DFT results

DFT-r2SCAN run on Co solute at a Σ27 [1-10](115) symmetric tilt GB in FCC Cu, Cu-site substitution, d = 2.6 Å from the GB plane, GB area per solute 1.00 nm² (remark: this method missed its lab check) finished: ΔE_seg (bulk Cu substitutional reference, negative = exothermic segregation) = 0.01 eV
r2SCAN + T-matrix and Boltzmann transport run on gallium monoarsenide, Mo-on-Ga substitution (Mo_Ga), q = -1, defect density 1×10²⁰ cm⁻³, without phonon-carrier scattering (remark: this method missed its lab check on dopants that give free carriers; the defect's scattering is probably a little low; the change in the bonds probably reaches beyond the atoms calculated) finished: κ_lat at 300 K with the defect modeled as a pure force-constant perturbation = 36.2 W/m·K
DFT-PBEsol run on monoclinic (P21/c) Hf0.25Zr0.75O2 with Ca on 3.12% of the cation sites and compensating vacancies on 1.56% of the O sites, stress-free, one quasi-random Zr24Hf7CaO63 cell (remark: not checked against measurements) finished: short lattice constant of the pseudocubic cell = 5.134 Å, intermediate pseudocubic lattice parameter = 5.203 Å, length of the longest pseudocubic cell edge = 5.304 Å
transition-state theory on r2SCAN+rVV10 run on amorphous Al2O3 with 7.2 OH per 100 Å² of surface, reaction [C5H7O2]* + WCl5 → Cl* + [C5H7O2]WCl4* at a full inhibitor layer of acetylacetone (enol) (bound by Hacac + OH* → C5H7O2* + H2O; 3.6 per nm²), less one molecule per cell,, A = 1.11 nm², P = 10 Pa (remark: not checked against measurements; a surface atom is drawn up, over an unknown barrier; from a constrained structure, not a true saddle; one patch of a glass that a learned potential made; the slab has a lower form; with estimated vibrations) finished: log10 of the attempt frequency for reaction from the adsorbed state in s⁻¹ at 400 °C = 13.2, log k (base 10, k in s⁻¹) for the surface reaction from the adsorbed state at 400 °C = 9.8